Computed values

Crystal  Case  Method  Remark  C 1s core-level shift with respect to C bound to 3 H and N in gaseous ZrCp(NMe2)3 after adding the adsorbate-free surface's work function [eV]  Initial-state part of the C 1s shift (relative to C bonded to 3 H and N in gaseous ZrCp(NMe2)3, after adding the adsorbate-free surface's work function) [eV]  Final-state (screening) part of the C 1s shift (relative to C bonded to 3 H and N in gaseous ZrCp(NMe2)3, after adding the adsorbate-free surface's work function) [eV]
(0001) face of ruthenium with 25% of its hcp hollows filled by oxygen in a 2×2 superstructure  C atom (bonded to 3 H and N; C-N 1.42 Å; one of 2 alike) of intact adsorbed ZrCp(NMe2)3, at a coverage of 0.99/nm²  r²SCAN ΔSCF on r²SCAN+rVV10 geometries  not checked against measurements  -0.63  1.90  -2.53